With HSE06, we obtain for AgAuSnO2 (C2/c) a calculated bandgap of 1.4 eV.
Calculations on B5N4As (I-4m2) with SevenNet-l3i5 (machine-learned potential) (remark: doubtful: it relaxed to a cell whose proportions differ from the given one's by over 8%) yield a lowest ω_opt(Γ) (< 0 if imaginary) of 137.0 cm⁻¹.
With TASK, we obtain for Ba₂Sb₂Se₅ (P2₁/c) an orientationally averaged effective hole mass (harmonic average) of 0.673 m_e.
Calculations on CrRu3 (Pm-3m) with r2SCAN yield a cell volume per atom of 13 Å^3/atom.